Calculated properties

| Compound | Space group | Case | Functional | Remark | Result |
|---|---|---|---|---|---|
| BaPtAl2(001) | No. 63 | film 3.7 angstroms in thickness | DFT-PBEsol | - | work function φ 3.32 eV |
| L12-ordered AgCu3(111) | - | film 6.4 angstroms in thickness | MS-B86bl | doubtful: the k-mesh, or the interpolation on it, may be too coarse | near-Fermi-level density of states (DOS, window half-width ≈ 0.2 eV) 0.584 states/eV per atom |